Simulation summary

* Ge(111) (Fd-3m)/PbF2(111) (Fm-3m): r2SCAN+rVV10 shortest nearest-neighbour distance across the interface 3.16 Å
* InTe(100) (Fm-3m)/BaMgF4(010) (Cmc21): r2SCAN+rVV10 shortest nearest-neighbour distance across the interface 2.84 Å, interface dipole barrier 0.27 eV